DFT results

* VReS₄ in P3̄m1, No. 164, +1.5% (0001) biaxial strain: PBE N(E) within ~0.4 eV of E_F 0.690 states/eV per atom, near-E_F spin polarization -7.55 %, largest atomic spin magnetic moment 0.527 μ_B